DFT results

Sc6O (P-31m), -1.5% strain applied along the [0001] axis; SevenNet-l3i5 (machine-learned potential); strain energy per atom: 1.627 meV per atom; applied uniaxial stress (σ > 0 for tension): -1.714 GPa
HfTaNbCu (F-43m); r²SCAN; volume: 17 Å³ per atom
PdNiGa2 (P4/mmm); MS-PBEl; calculated energy gap: 0.0 eV
MgCu5 (P6/mmm); r2SCAN+rVV10; volume: 13 Å³ per atom
Y3PtNi2 (P4/mmm); MACE-MPA-0 (machine-learned potential); lowest zone-centre optic mode frequency (negative when imaginary): 47.74 cm⁻¹
ordered Si0.5Ge0.375Sn0.125 (Cm), -2% biaxial strain parallel to (001); r²SCAN; lowest zone-centre optic mode frequency (negative when imaginary): 25.99 cm⁻¹
Pb2CdSn2S5 (R-3m); r²SCAN (remark: without LO-TO splitting); highest optical phonon frequency at Γ: 242 cm⁻¹
Nb3VW2 (P3m1); HSE; heat of formation: 0.0 eV/atom
In3BP4 (Pmm2); HSE12s; calculated lowest direct bandgap: 1.165 eV
CaNb2O6 (C2/m), +0.5% biaxial strain in the (001) plane; BEEF-vdW; strain energy per atom: 0.338 meV per atom; mean in-plane stress (negative in compression): 0.968 GPa
Sr2Ca4TeSe5 (C2), +2.25% [100]/[010] shear strain; GGA-PBEsol; strain energy per atom: 1.319 meV per atom; tangential stress: 0.677 GPa
Mg2CaBN3 (P63/mmc), -1.5% biaxial strain in the (0001) plane; HSE; calculated lowest direct bandgap: 2.081 eV; strain energy per atom: 3.938 meV per atom; mean in-plane stress (negative in compression): -3.036 GPa
ordered CuIn0.5Al0.5Se2 (I-4); HISS; calculated energy gap: 2.1 eV
InGa2Sb3 (I-4m2); BLYP; heat of formation: -0.2 eV/atom
PdNi2Zn (P4/mmm); GGA-PBEsol; single-crystal elastic constant C13: 159.6 GPa; single-crystal elastic constant C33: 242.7 GPa; single-crystal elastic constant C44: 101.6 GPa; maximum site-projected spin moment: 0.534 Bohr magnetons; νH: 0.341; longitudinal sound velocity vl (polycrystalline): 5.317 km/s
Ga2S2BrI (Pmm2); LDA; volume: 24 Å³ per atom